compound, system, theory, remark, C_Q (e²qQ/h) of ¹⁷O [MHz]
amorphous indium gallium zinc oxide with an atomic ratio of In:Ga:Zn = 1:3:6, "O atom (bonded to 1 In, 1 Ga and 1 Zn at 1.85 to 2.30 Å), defect-free, quenched sample 4", HSE06 on r²SCAN geometries, such values missed their lab check; a learned potential made the glass, 4.33
melt-quenched amorphous InGaZnO4 (quench rate 3 K/ps), "O atom (bonded to 3 In and 1 Ga; 3.07 Å from the defect) at an O vacancy holding one H (charge +1; as H on metal; the missing O was bonded to 3 In; nearest metals In at 1.9 Å, In at 2.2 Å, In at 2.3 Å, Ga at 2.9 Å and Ga at 3.5 Å)", LAK on r²SCAN geometries, such values missed their lab check; a learned potential made the glass, 1.66